Simulation summary

Crystal, Case, Functional, Remark, Result
"initially bare cubic TaN(100), then modified (added F: 5.2 per nm²)", "recoil ejection of F from the surface, kick along the outward normal to the F atom, which has 1 F-Ta bond to the surface and is outermost, 0.77 nm² cell at 0 K, one trajectory after a recoil of 6.21 eV", r2SCAN molecular dynamics, the fragment may still share charge with the slab where its flight was stopped, upward displacement of the F atom at 7.09 fs 0.53 Å; upward displacement of the F atom at 15.59 fs 1.06 Å; upward displacement of the F atom at 24.29 fs 1.51 Å; upward displacement of the F atom at 36.88 fs 2.04 Å; upward displacement of the F atom at 51.23 fs 2.57 Å
"initially bare diamond(100), with symmetric dimers (2×1), then modified (added F: 15.8 per nm²)", "recoil ejection of F from the surface, kick along the outward normal to the F atom, which has 1 F-C bond to the surface and is outermost, 1.01 nm² cell at 0 K, one trajectory after a recoil of 5.482 eV", r2SCAN molecular dynamics, -, upward displacement of the F atom at 7.74 fs 0.53 Å; upward displacement of the F atom at 18.48 fs 1.05 Å; upward displacement of the F atom at 36.38 fs 1.56 Å; upward displacement of the F atom at 59.78 fs 2.03 Å; upward displacement of the F atom at 88.37 fs 2.52 Å
fluorinated monoclinic ZrO2(-111) with 18.0 × 10¹⁴ F atoms/cm², "recoil ejection of F from the surface, kick 25° from the outward normal at a random open azimuth to the F atom, which has 1 F-Zr bond to the surface and is outermost, 1.33 nm² cell at 0 K, one trajectory after a recoil of 8.559 eV", r2SCAN molecular dynamics, -, upward displacement of the F atom at 6.96 fs 0.56 Å; upward displacement of the F atom at 13.69 fs 1.02 Å; upward displacement of the F atom at 22.81 fs 1.52 Å; upward displacement of the F atom at 34.98 fs 2.05 Å; upward displacement of the F atom at 48.66 fs 2.55 Å